DFT results

Task: estimate the DFT-LDA result for a (110) surface slab of Co₂Pt (~7 Å thick ({100} of the parent cubic lattice)).
Answer: net magnetic moment 1.31 μB per atom

Q: What does DFT-LDA give for schreibersite (Fe₂NiP)?
A: The net magnetic moment is 0.93 μB per atom.

Task: estimate the GGA-PBEsol result for the (001) surface of B20 MnSi [P213] (4.5 Å film).
Answer: net magnetic moment 1.07 μB per atom

Task: estimate the HSE result for the (110) surface of FeCoPt [I4mm] (5.7 Å film) (remark: doubtful: the cells may be in different spin or electronic states, so their differences needn't come from the stated change).
Answer: net magnetic moment 1.89 μB per atom

Q: What does HISS give for Cl₃FRb₂V [Immm, orthorhombic] (remark: not the ground state)?
A: The net magnetic moment is 0.43 μB per atom.

Task: estimate the GGA-PBEsol result for the (100) surface of Fe2CoPt [I-4m2] (3.6 Å film).
Answer: net magnetic moment 2.04 μB per atom

Task: estimate the GGA-PBEsol result for a (100) slab of Co₂LaP₂ [P4/nmm, tetragonal] (film 4.0 angstroms in thickness).
Answer: net magnetic moment 0.11 μB per atom

Q: What does rVV10 give for a sheet of Cr2PdTe6 [P-31m] (2 layers)?
A: The net magnetic moment is 0.58 μB per atom.

Q: What does PBEsol+SOC give for a (100) slab of CeGeTi [P4/nmm, tetragonal] (film 8.0 angstroms in thickness)?
A: The net magnetic moment is 0.30 μB per atom.

Q: What does mBEEF give for AlCr₂Fe [F4̄3m, cubic] (remark: doubtful)?
A: The net magnetic moment is 0.25 μB per atom.

Q: What does HISS give for Cl₆CrCs₂In [Fm3̄m, cubic] (remark: not the ground state)?
A: The net magnetic moment is 0.30 μB per atom.

Q: What does HISS give for Gd₂OS₂ [P2₁/c, monoclinic]?
A: The net magnetic moment is 2.80 μB per atom.